Computed values

Crystal  Space group  Case  Method  Electronic density of states near the Fermi level (within about 0.4 eV) [states/eV per atom]
Au5Ag2In6Sb2  P1  Sn_In center (site 4 of 6), 1 out of 12  r²SCAN  0.307